Calculated properties

Task: estimate the r2SCAN+U result for NaV₂F₅ (space group Imm2).
Answer: calculated least direct gap 0.78 eV